Calculated properties

With DFT (r2SCAN), we obtain for SnCd5ZnO8 in No. 71 (remark: doubtful: the cell and its end members may not have kept one structure) a mixing enthalpy with respect to Fm-3m Cd6SnO8 and Fm-3m Zn6SnO8 of 22.66 meV per atom.

With DFT (PBEsol), we obtain for SnCd2Zn4O8 in No. 139 (remark: doubtful: the cell and its end members may not have kept one structure) a mixing enthalpy with respect to Fm-3m Cd6SnO8 and Fm-3m Zn6SnO8 of 72.85 meV per atom.